Within optB88-vdW, tetragonal Ca-La-In compound Ca2LaIn9 in #139 is found to have a density of electronic states g(E) within roughly 0.4 eV on either side of the Fermi level of 0.516 states/eV per atom.
La2YMn4Sn4 in Immm was studied in PBEsol (remark: not the ground state), where its density of electronic states g(E) within roughly 0.4 eV on either side of the Fermi level equals 1.010 states/eV per atom, its spin polarization around the Fermi energy equals -40.80 % and its largest on-site spin moment equals 3.316 μB.
PdPt3Se8 in R-3 (+0.8% biaxial strain in the (0001) plane) was studied in r2SCAN+SOC, where its density of electronic states g(E) within roughly 0.4 eV on either side of the Fermi level equals 0.614 states/eV per atom.
Within r2SCAN+D3(BJ), orthorhombic Sn3Pb3C4Ge2 in #25 (ε_[100] = -3%, uniaxial) is found to have a density of electronic states g(E) within roughly 0.4 eV on either side of the Fermi level of 0.153 states/eV per atom.